ZrSSe on SnSe<sub>2</sub> with the Se plane at the interface (Se-Zr-S upward), AbC CbA stacking, registry given bottom first, anions in caps, strained to a shared lattice constant a / optB86b-vdW (remark: not checked against measurements) / electrostatic potential offset between vacuum plateaus (top minus bottom): -25.4 mV
the reaction Ni(CH2CHCH2)(Cp)* → Ni(CH2CHCH)(Cp)* + H* on Al-terminated NiAl(100) / rev-vdW-DF2 (remark: this method puts whole depositions too far uphill) / energy change of the surface reaction, each species adsorbed on its own: -0.39 eV